Computed values

Sc2O3 (R-3c) (-1% [1-100] uniaxial strain) was studied in rigid-ion Morse (force field), where its energy relative to the unstrained structure equals 0.908 meV per atom and its uniaxial stress σ (positive in tension) equals -2.482 GPa.